DFT results

When Ag5Al2 [C2/m] is calculated with DFT-r2SCAN, the mean atomic volume is 17 Å^3/atom.